{"compound": "Ga1 Ir2 Zn1", "space_group": "P4/mmm", "system": "on the lattice of Ir2ZnAl", "method": "rev-vdW-DF2", "density of electronic states g(E) within roughly 0.2 eV on either side of the Fermi level [states/eV per atom]": 0.216, "mean magnitude of the group velocity on the Fermi surface [10⁵ m/s]": 9.987}